DFT results

Crystal; Symmetry; Case; Method; Computed widest gap near the Fermi level [eV]; Computed gap between filled and empty levels [eV]; Net spin moment of the cell [μB]; Largest spin moment on one atom [μB]
GaAlGeO5; Pc; neutral Al vacancy (5-fold site), 32-atom cell; HSEsol; 2.275; 0.907; 3; 0.631